Simulation summary

Q: What does rev-vdW-DF2 give for TiF4 adsorbed on the (131) surface of C54-phase TiSi2 with mixed Si/Ti termination (lattice parameters a < b < c) (remark: some starts fell apart, so it may be short-lived)?
A: The minimum bond length from adsorbed-species titanium to surface silicon is 2.66 Å, the shortest bond from adsorbate Ti to surface Ti is 3.03 Å, the minimum bond length from adsorbed-species fluorine to surface titanium is 1.92 Å and the maximum Ti–F bond distance in the adsorbate is 2.04 Å.